Computed values

Si–Si bond cleavage by aqueous OH⁻ at the (100)-like SiF2-Si edge site of the H-terminated Si10 cage cluster, 3 added explicit waters, c(etchant) = 1 mol/L, along the associative path by ωB97M-V/SMD//B3LYP-D4 (remark: this method missed its lab check; the change with temperature is unreliable; rough, as its top isn't a saddle) => overall free-energy barrier ΔG‡ (80 °C, largest climb from the reactants or any earlier minimum) 49.4 kJ mol⁻¹, log10 of the reaction rate per bond in 1/s from the Eyring equation at 80 °C with 1 M etchant 5.6
splitting of the Si–Si bond of the SiGe model cluster Si(GeH3)(SiH3)(OH)-SiH3 with water as both reactant and solvent, 3 additional explicit water molecules, pure water, direct pathway without an adduct by ωB97M-V/SMD//B3LYP-D4 (remark: this method missed its lab check; the change with temperature is unreliable) => overall free-energy barrier ΔG‡ (80 °C, largest climb from the reactants or any earlier minimum) 117.3 kJ mol⁻¹, log₁₀(k_TST/s⁻¹) per bond (pure H₂O, 80 °C) -4.5, overall free-energy barrier ΔG‡ (160 °C, largest climb from the reactants or any earlier minimum) 131.1 kJ mol⁻¹, log₁₀(k_TST/s⁻¹) per bond (pure H₂O, 160 °C) -2.9
the aqueous cleavage of the Si-N bond of Si(NH2)3-NHSi(CH3)3 (a cluster model of SiCN) by HF2⁻, 3 further explicit waters, etchant at 1 mol/L, associative path by ωB97M-V/SMD//B3LYP-D4 (remark: this method missed its lab check; the change with temperature is unreliable; probably overstates the barrier, as another protonated group would leave first; ωB97M-V's Si-N barriers are far below those from measured etch rates) => overall free-energy barrier ΔG‡ (80 °C, largest climb from the reactants or any earlier minimum) 50.4 kJ mol⁻¹, log10 of the reaction rate per bond in 1/s from the Eyring equation at 80 °C with 1 M etchant 5.4
the aqueous cleavage of the Si-N bond of Si(OH)3-NHSiH3 (a cluster model of silicon nitride) by HF with H3O⁺, 3 further explicit waters, etchant at 1 mol/L, its parts already together, associative path by ωB97M-V/SMD//B3LYP-D4 (remark: this method missed its lab check; the change with temperature is unreliable; ωB97M-V's Si-N barriers are far below those from measured etch rates) => overall free-energy barrier ΔG‡ (80 °C, largest climb from the reactants or any earlier minimum) 38.3 kJ mol⁻¹, log10 k (Eyring, per bond, k in s⁻¹, 80 °C, 1 M preassociated etchant) 7.2
aqueous cleavage of the B-O bond of B(OH)2-OSi(OH)3 (a cluster model of borosilicate glass) by H2O2 (keeping its O-O bond), 3 added explicit waters, c(etchant) = 1 mol/L, along the associative path by ωB97M-V/SMD//B3LYP-D4 (remark: this method missed its lab check; the change with temperature is unreliable) => overall free-energy barrier ΔG‡ (80 °C, largest climb from the reactants or any earlier minimum) 70.2 kJ mol⁻¹, log10 of the reaction rate per bond in 1/s from the Eyring equation at 80 °C with 1 M etchant 2.5
the aqueous cleavage of the Al-O bond of AlF2(H2O)-OAl(OH)2(H2O) (a cluster model of Al2O3) by F⁻, 3 further explicit waters, etchant at 1 mol/L, a path on which the metal first binds the new group by ωB97M-V/SMD//B3LYP-D4 (remark: this method missed its lab check; the change with temperature is unreliable; the metal has fewer neighbors than in many solids, so may react far more easily than its film; the metal may hold too few waters; ωB97M-V's barriers on metals are below measured ones; forms with a further bridge, which can be much lower, were left out) => overall free-energy barrier ΔG‡ (80 °C, largest climb from the reactants or any earlier minimum) 39.7 kJ mol⁻¹, log10 of the reaction rate per bond in 1/s from the Eyring equation at 80 °C with 1 M etchant 7.0
aqueous cleavage of the Si-O bond of Si(C2H5)(OH)2-OSiH3 (a cluster model of a low-k film or a silane's monolayer) by water (helped by H3PO4), 3 added explicit waters, c(etchant) = 1 mol/L, along the associative path by ωB97M-V/SMD//B3LYP-D4 (remark: this method missed its lab check; the change with temperature is unreliable) => overall free-energy barrier ΔG‡ (80 °C, largest climb from the reactants or any earlier minimum) 113.4 kJ mol⁻¹, log10 of the reaction rate per bond in 1/s from the Eyring equation at 80 °C with 1 M etchant -3.9, overall free-energy barrier ΔG‡ (160 °C, largest climb from the reactants or any earlier minimum) 132.4 kJ mol⁻¹, log10 of the reaction rate per bond in 1/s from the Eyring equation at 160 °C with 1 M etchant -3.0
cleavage of the Si-N bond in Si(OH)3-N(SiH3)2 (Si3N4 cluster model) by aqueous HF in the presence of H3PO4, 1 M pre-complexed etchant, +3 explicit H2O, associative route by ωB97M-V/SMD//B3LYP-D4 (remark: this method missed its lab check; the change with temperature is unreliable; ωB97M-V's Si-N barriers are far below those from measured etch rates) => overall free-energy barrier ΔG‡ (80 °C, largest climb from the reactants or any earlier minimum) 70.8 kJ mol⁻¹, log10 k (Eyring, per bond, k in s⁻¹, 80 °C, 1 M preassociated etchant) 2.4, overall free-energy barrier ΔG‡ (160 °C, largest climb from the reactants or any earlier minimum) 89.5 kJ mol⁻¹, log10 k (Eyring, per bond, k in s⁻¹, 160 °C, 1 M preassociated etchant) 2.2
the aqueous cleavage of the Ge-Si bond of Ge(OH)3-SiH3 (a cluster model of SiGe) by water, 3 further explicit waters, in pure water, associative path by ωB97M-V/SMD//B3LYP-D4 (remark: this method missed its lab check; the change with temperature is unreliable; ωB97M-V's barriers for Ge and SiGe are far above those from measured etch rates) => overall free-energy barrier ΔG‡ (80 °C, largest climb from the reactants or any earlier minimum) 181.2 kJ mol⁻¹, log₁₀(k_TST/s⁻¹) per bond (pure H₂O, 80 °C) -13.9, overall free-energy barrier ΔG‡ (160 °C, largest climb from the reactants or any earlier minimum) 195.0 kJ mol⁻¹, log₁₀(k_TST/s⁻¹) per bond (pure H₂O, 160 °C) -10.6
aqueous cleavage of the Zn-O bond of Zn(OH)(H2O)2-OIn(OH)2(H2O) (a cluster model of an oxide of In, Ga, Zn or Sn, such as IGZO or ITO) by F⁻, extra explicit waters: 3, etchant: 1 M, path: new group binds to the metal first by ωB97M-V/SMD//B3LYP-D4 (remark: this method missed its lab check; the change with temperature is unreliable; the metal has fewer neighbors than in many solids, so may react far more easily than its film; the metal may hold too few waters; ωB97M-V's barriers on metals are below measured ones; forms with a further bridge, which can be much lower, were left out) => overall free-energy barrier ΔG‡ (80 °C, largest climb from the reactants or any earlier minimum) 39.5 kJ mol⁻¹, log10 of the reaction rate per bond in 1/s from the Eyring equation at 80 °C with 1 M etchant 7.0
silicon–bromine bond cleavage by HF in aqueous media on a halogen-etched silicon surface modeled as a SiH2(SiH3)–Br cluster, 3 added explicit waters, c(etchant) = 1 mol/L, along the associative path by ωB97M-V/SMD//B3LYP-D4 (remark: this method missed its lab check; the change with temperature is unreliable; rough, as its top isn't a saddle) => overall free-energy barrier ΔG‡ (80 °C, largest climb from the reactants or any earlier minimum) 37.5 kJ mol⁻¹, log10 of the reaction rate per bond in 1/s from the Eyring equation at 80 °C with 1 M etchant 7.3
aqueous cleavage of the Si-O bond of Si(OH)-O at a corner of the prism Si6O9, on the edge between its two triangles, whose other corners bear H (a cluster model of SiO2) by HF with H3O⁺, 1 M pre-complexed etchant, +3 explicit H2O, associative route by ωB97M-V/SMD//B3LYP-D4 (remark: this method missed its lab check; the change with temperature is unreliable) => overall free-energy barrier ΔG‡ (80 °C, largest climb from the reactants or any earlier minimum) 80.5 kJ mol⁻¹, log10 k (Eyring, per bond, k in s⁻¹, 80 °C, 1 M preassociated etchant) 1.0
the aqueous cleavage of the Si-H bond of Si(SiH3)(NH2)(OH)-H (a cluster model of silicon with nitrogen) by HF, 3 further explicit waters, etchant at 1 mol/L, associative path by ωB97M-V/SMD//B3LYP-D4 (remark: this method missed its lab check; the change with temperature is unreliable; probably overstates the barrier, as another protonated group would leave first) => activation free energy at 80 °C (largest rise from the reactants or any earlier minimum, on or off the pathway) 99.5 kJ mol⁻¹, log10 of the reaction rate per bond in 1/s from the Eyring equation at 80 °C with 1 M etchant -1.9
aqueous-phase Al–O bond scission by OH⁻ in the aluminum silicate model cluster [Al(OH)3-OSi(OH)3]⁻, extra explicit H2O: 3, etchant: 1 mol/L, reaction type: hydrolysis by ωB97M-V/SMD//B3LYP-D4 (remark: this method missed its lab check; the change with temperature is unreliable; continuum solvation is poor at so high a charge; the metal has fewer neighbors than in many solids, so may react far more easily than its film; the metal may hold too few waters; ωB97M-V's barriers on metals are below measured ones; forms with a further bridge, which can be much lower, were left out) => overall free-energy barrier ΔG‡ (80 °C, largest climb from the reactants or any earlier minimum) 49.6 kJ mol⁻¹, log10 of the reaction rate per bond in 1/s from the Eyring equation at 80 °C with 1 M etchant 5.5
etch reaction of Si(SiH3)(OH)2-SiH3 with NH4⁺/F⁻ (silicon cluster model, Si-Si bond breaking, aqueous), 1 M pre-complexed etchant, +3 explicit H2O, associative route by ωB97M-V/SMD//B3LYP-D4 (remark: this method missed its lab check; the change with temperature is unreliable) => overall free-energy barrier ΔG‡ (80 °C, largest climb from the reactants or any earlier minimum) 50.8 kJ mol⁻¹, log10 k (Eyring, per bond, k in s⁻¹, 80 °C, 1 M preassociated etchant) 5.4
aqueous Ge(SiH3)(OH)2-SiH3 + NH3 reaction (Ge–Si cleavage, SiGe cluster model), 3 more waters included explicitly, 1 mol dm⁻³ etchant, proceeds directly with no adduct by ωB97M-V/SMD//B3LYP-D4 (remark: this method missed its lab check; the change with temperature is unreliable; ωB97M-V's barriers for Ge and SiGe are far above those from measured etch rates) => overall free-energy barrier ΔG‡ (80 °C, largest climb from the reactants or any earlier minimum) 152.1 kJ mol⁻¹, log10 of the reaction rate per bond in 1/s from the Eyring equation at 80 °C with 1 M etchant -9.6
the aqueous cleavage of the Si-O bond of Si(OH)3-OCH3 (a cluster model of deposited SiO2) by F⁻, 3 further explicit waters, etchant at 1 mol/L, associative path by ωB97M-V/SMD//B3LYP-D4 (remark: this method missed its lab check; the change with temperature is unreliable) => overall free-energy barrier ΔG‡ (80 °C, largest climb from the reactants or any earlier minimum) 84.1 kJ mol⁻¹, log10 of the reaction rate per bond in 1/s from the Eyring equation at 80 °C with 1 M etchant 0.4
acid hydrolysis of the Si–O bond in the SiO2 cluster model Si(OSiH3)(OH)F-OSiH3 by aqueous H3O⁺, 3 added explicit waters, c(etchant) = 1 mol/L, along the associative path by ωB97M-V/SMD//B3LYP-D4 (remark: this method missed its lab check; the change with temperature is unreliable; probably too high, as the hydronium must stay beside the bond) => overall free-energy barrier ΔG‡ (80 °C, largest climb from the reactants or any earlier minimum) 95.9 kJ mol⁻¹, log10 of the reaction rate per bond in 1/s from the Eyring equation at 80 °C with 1 M etchant -1.3, overall free-energy barrier ΔG‡ (160 °C, largest climb from the reactants or any earlier minimum) 114.3 kJ mol⁻¹, log10 of the reaction rate per bond in 1/s from the Eyring equation at 160 °C with 1 M etchant -0.8
B-O bond cleavage in BF2-OSi(OH)3 (a borosilicate glass cluster model) by HF with H3O⁺ in aqueous solution, 1 M pre-complexed etchant, +3 explicit H2O, associative route by ωB97M-V/SMD//B3LYP-D4 (remark: this method missed its lab check; the change with temperature is unreliable; rough, as its top isn't a saddle) => overall free-energy barrier ΔG‡ (80 °C, largest climb from the reactants or any earlier minimum) 62.2 kJ mol⁻¹, log10 k (Eyring, per bond, k in s⁻¹, 80 °C, 1 M preassociated etchant) 3.7
aqueous cleavage of the Ti-N bond of Ti(NH2)3-NHTi(NH2)3 (a cluster model of a nitrogen-rich nitride of Ti) by HO2⁻ (keeping its O-O bond), 3 more waters included explicitly, 1 mol dm⁻³ etchant, proceeds directly with no adduct by ωB97M-V/SMD//B3LYP-D4 (remark: this method missed its lab check; the change with temperature is unreliable; the metal has fewer neighbors than in many solids, so may react far more easily than its film; the metal may hold too few waters; ωB97M-V's barriers on metals are below measured ones; forms with a further bridge, which can be much lower, were left out) => overall free-energy barrier ΔG‡ (80 °C, largest climb from the reactants or any earlier minimum) 28.6 kJ mol⁻¹, log10 of the reaction rate per bond in 1/s from the Eyring equation at 80 °C with 1 M etchant 8.6
acetic acid-assisted cleavage of the Si-Si bond in the Si model cluster Si(SiH3)F2-SiH3 by HF in water, 1 M pre-complexed etchant, +3 explicit H2O, associative route by ωB97M-V/SMD//B3LYP-D4 (remark: this method missed its lab check; the change with temperature is unreliable; rough, as its top isn't a saddle; B3LYP-D4 and ωB97M-V disagree, so the saddle may be misplaced) => overall free-energy barrier ΔG‡ (80 °C, largest climb from the reactants or any earlier minimum) 83.4 kJ mol⁻¹, log10 k (Eyring, per bond, k in s⁻¹, 80 °C, 1 M preassociated etchant) 0.5
the aqueous cleavage of the Si-O bond of Si(OSiH3)2(OH)-OSiH3 (a cluster model of SiO2) by NH3, 3 further explicit waters, etchant at 1 mol/L, associative path by ωB97M-V/SMD//B3LYP-D4 (remark: this method missed its lab check; the change with temperature is unreliable) => overall free-energy barrier ΔG‡ (80 °C, largest climb from the reactants or any earlier minimum) 127.7 kJ mol⁻¹, log10 of the reaction rate per bond in 1/s from the Eyring equation at 80 °C with 1 M etchant -6.0
aqueous reaction of HF with B(OH)F-OSi(OH)3 (a model cluster for borosilicate glass) that breaks the B–O bond, 3 added explicit waters, c(etchant) = 1 mol/L, along the associative path by ωB97M-V/SMD//B3LYP-D4 (remark: this method missed its lab check; the change with temperature is unreliable) => activation free energy at 80 °C (largest rise from the reactants or any earlier minimum, on or off the pathway) 45.2 kJ mol⁻¹, log10 of the reaction rate per bond in 1/s from the Eyring equation at 80 °C with 1 M etchant 6.2
aqueous cleavage of the Si-Si bond of Si(OH)-Si at a corner of a ten-atom cage cut from silicon and capped with H, as on a (111) face (a cluster model of silicon) by F⁻, 3 added explicit waters, c(etchant) = 1 mol/L, along the associative path by ωB97M-V/SMD//B3LYP-D4 (remark: this method missed its lab check; the change with temperature is unreliable) => overall free-energy barrier ΔG‡ (80 °C, largest climb from the reactants or any earlier minimum) 75.4 kJ mol⁻¹, log10 of the reaction rate per bond in 1/s from the Eyring equation at 80 °C with 1 M etchant 1.7
aqueous-phase peracetic acid oxidation of the Si-Ge bond in a SiHF2-GeH3 cluster representing SiGe, 3 extra explicit H2O, [etchant] = 1 M, multistep oxidation pathway by ωB97M-V/SMD//B3LYP-D4 (remark: this method missed its lab check; the change with temperature is unreliable; ωB97M-V's barriers for Ge and SiGe are far above those from measured etch rates) => overall free-energy barrier ΔG‡ (80 °C, largest climb from the reactants or any earlier minimum) 59.1 kJ mol⁻¹, log10 of the reaction rate per bond in 1/s from the Eyring equation at 80 °C with 1 M etchant 4.1
reaction of Si(CH2SiH3)(OH)2–NHSiH3 (model compound for SiCN) with HF and the H3O⁺ ion that cleaves the Si–N linkage in water, 1 M pre-complexed etchant, +3 explicit H2O, associative route by ωB97M-V/SMD//B3LYP-D4 (remark: this method missed its lab check; the change with temperature is unreliable; ωB97M-V's Si-N barriers are far below those from measured etch rates) => overall free-energy barrier ΔG‡ (80 °C, largest climb from the reactants or any earlier minimum) 33.5 kJ mol⁻¹, log10 k (Eyring, per bond, k in s⁻¹, 80 °C, 1 M preassociated etchant) 7.9
Si–O bond-breaking reaction of the SiO2 model cluster Si(OSiH3)2F-OSiH3 with HO2⁻ (O–O bond retained) in water, 3 added explicit waters, c(etchant) = 1 mol/L, along the associative path by ωB97M-V/SMD//B3LYP-D4 (remark: this method missed its lab check; the change with temperature is unreliable) => activation free energy at 80 °C (largest rise from the reactants or any earlier minimum, on or off the pathway) 70.1 kJ mol⁻¹, log10 of the reaction rate per bond in 1/s from the Eyring equation at 80 °C with 1 M etchant 2.5
aqueous oxidation of the Si-Si bond of Si(OH)3-SiH3 (a cluster model of silicon) by H2O2 with H3O⁺, 3 extra waters included explicitly, relative to the preassociated etchant at 1 M, multistep oxidation path by ωB97M-V/SMD//B3LYP-D4 (remark: this method missed its lab check; the change with temperature is unreliable) => overall free-energy barrier ΔG‡ (80 °C, largest climb from the reactants or any earlier minimum) 104.0 kJ mol⁻¹, log10 k (Eyring, per bond, k in s⁻¹, 80 °C, 1 M preassociated etchant) -2.5
aqueous cleavage of the Ga-O bond of Ga(OH)2(H2O)-OZn(OH)(H2O)2 (a cluster model of an oxide of In, Ga, Zn or Sn, such as IGZO or ITO) by HF with H3O⁺, pathway with the new ligand coordinating to the metal first, 3 additional explicit waters, preformed etchant complex at 1 mol/L by ωB97M-V/SMD//B3LYP-D4 (remark: this method missed its lab check; the change with temperature is unreliable; the metal has fewer neighbors than in many solids, so may react far more easily than its film; the metal may hold too few waters; ωB97M-V's barriers on metals are below measured ones; forms with a further bridge, which can be much lower, were left out) => overall free-energy barrier ΔG‡ (80 °C, largest climb from the reactants or any earlier minimum) 70.1 kJ mol⁻¹, log10 k (Eyring, per bond, k in s⁻¹, 80 °C, 1 M preassociated etchant) 2.5
aqueous MoO2(OH)-OMoO2OH + NH3 reaction (Mo–O cleavage, MoO3 cluster model), extra explicit waters: 3, etchant: 1 M, path: new group binds to the metal first by ωB97M-V/SMD//B3LYP-D4 (remark: this method missed its lab check; the change with temperature is unreliable; the metal has fewer neighbors than in many solids, so may react far more easily than its film; the metal may hold too few waters; ωB97M-V's barriers on metals are below measured ones; forms with a further bridge, which can be much lower, were left out) => overall free-energy barrier ΔG‡ (80 °C, largest climb from the reactants or any earlier minimum) 66.2 kJ mol⁻¹, log10 of the reaction rate per bond in 1/s from the Eyring equation at 80 °C with 1 M etchant 3.1
reaction of the SiGe model cluster Ge(SiH3)(OH)2-SiH3 with two molecules of HF in water that breaks the Ge–Si bond, with 3 extra waters treated explicitly, 1 mol L⁻¹ preassembled etchant, direct pathway involving no adduct by ωB97M-V/SMD//B3LYP-D4 (remark: this method missed its lab check; the change with temperature is unreliable; ωB97M-V's barriers for Ge and SiGe are far above those from measured etch rates) => overall free-energy barrier ΔG‡ (80 °C, largest climb from the reactants or any earlier minimum) 162.7 kJ mol⁻¹, log10 k (Eyring, per bond, k in s⁻¹, 80 °C, 1 M preassociated etchant) -11.2
aqueous-phase peracetic acid oxidation of the Ge-Si bond in a GeHF2-SiH3 cluster representing SiGe, 3 extra explicit H2O, [etchant] = 1 M, multistep oxidation pathway by ωB97M-V/SMD//B3LYP-D4 (remark: this method missed its lab check; the change with temperature is unreliable; ωB97M-V's barriers for Ge and SiGe are far above those from measured etch rates) => overall free-energy barrier ΔG‡ (80 °C, largest climb from the reactants or any earlier minimum) 89.8 kJ mol⁻¹, log10 of the reaction rate per bond in 1/s from the Eyring equation at 80 °C with 1 M etchant -0.4